First-principles data

formula & symmetry & case & functional & remark & substitution energy [eV] \\
\hline
tetragonal Ti2NiB2 & P4/mbm & Fe_Ni, on 1 of 8 sublattice sites & HSE06 & - & 0.9 \\
orthorhombic MnFe2Ga3 & Cmmm & Co_Fe, on 1 of 12 sublattice sites & r²SCAN & - & 0.1 \\
LT-TiPtGe & - & Ir_Ge, on 1 of 8 sublattice sites & vdW-DF-C09 & doubtful: it includes the strain energy of another functional's geometry & 3.5 \\
rhombohedral BaBiO3 & R-3 & Pb_Bi (site 1 of 2), on 1 of 6 sublattice sites & HSE06 & doubtful: it includes the strain energy of another functional's geometry & 0.8 \\
tetragonal Ag2CuAsS4 & I-4 & Au_Ag (site 1 of 2), on 1 of 8 sublattice sites & BEEF-vdW & doubtful: it includes the strain energy of another functional's geometry & 0.6 \\
HfSnPtS6 & - & Bi_Pt in a sheet, on 1 of 4 sublattice sites & LDA & doubtful: it includes the strain energy of another functional's geometry & 1.3 \\
BaCaNi2Si2 & P4mm & K substituting for Ba, 1 in 4 & PBEsol & - & 1.2 \\
KNCO & R3m & Ge substituting for N, 1 in 16 & BEEF-vdW & doubtful: it includes the strain energy of another functional's geometry & 4.0 \\
orthorhombic Ru3CoRh2Al6 & Cmmm & Pt_Co, on 1 of 4 sublattice sites & PBEsol & doubtful: it relaxed to a cell whose proportions differ from the given one's by over 8% & -1.3 \\
orthorhombic BaO2 & Cmce & S_O (site 1 of 2), on 1 of 16 sublattice sites & r2SCAN+D3(BJ) & - & 0.5 \\
Ca2Ni4AlSi3 & C222 & Pb substituting for Si (4-fold site), 1 in 9 & PBEsol & - & 1.6 \\
monoclinic Sr2LaInTe4 & P2/m & I_Te (next to 2 In, 1 La and 3 Sr), on 1 of 16 sublattice sites & r²SCAN & - & 0.1 \\
CuHg2InS4 & Pmn21 & Si substituting for In, 1 in 4 & r2SCAN+SOC & - & 1.2 \\
tetragonal ZnSnSb2 & I-42d & Ta_Zn, on 1 of 8 sublattice sites & SevenNet-l3i5 (machine-learned potential) & - & 1.9 \\
MgHfAl2 & P4/mmm & Cu substituting for Mg, 1 in 8 & OFR2 & doubtful: it includes the strain energy of another functional's geometry & -0.3 \\
trigonal Sc2GeSb2Te7 & P-3m1 & Br_Te (next to 3 Sc), on 1 of 21 sublattice sites & rVV10 & - & -0.6 \\
cubic Ba2EuSbO6 & Fm-3m & La_Ba, on 1 of 8 sublattice sites & PBEsol & - & -0.9 \\
tetragonal SiO2 & I-42d & Cd_Si, on 1 of 16 sublattice sites & r²SCAN & - & 11.2 \\
orthorhombic La5Ge2Te & Fmmm & Sn_Ge (site 2 of 2), on 1 of 8 sublattice sites & LDA & doubtful: it includes the strain energy of another functional's geometry & 0.3 \\
Ti3Ir2Ge3 & P-62m & Si substituting for Ge, 1 in 9 & HSE06 & - & -0.3 \\
Ni3Sn-type Ni3In & - & Nb_In, on 1 of 6 sublattice sites & r²SCAN & doubtful: it includes the strain energy of another functional's geometry & -0.8 \\
tetragonal Ca2Zn2In & P4/mbm & Pb_In, on 1 of 6 sublattice sites & HSE06 & - & -0.1 \\
monoclinic TaNb2C3 & C2/m & Si_C (site 1 of 2), on 1 of 18 sublattice sites & r²SCAN & - & 3.5 \\
tetragonal Y2PdIn8 & P4/mmm & Ga_In (site 1 of 3), on 1 of 24 sublattice sites & HSE06 & - & 0.0 \\